Calculated properties

ordered Mg0.6Zn0.4Se (I-4m2, tetragonal), +3% [110] uniaxial strain by LDA+U → E(ε) − E(0) 2.282 meV per atom, uniaxial tensile stress (negative in compression) 1.114 GPa
ordered AlAs0.5Sb0.5 (P-4m2, tetragonal), +1.2% (001) biaxial strain by SCAN+rVV10 → E(ε) − E(0) 2.351 meV per atom, average in-plane stress (σxx + σyy)/2 (tensile > 0) 1.180 GPa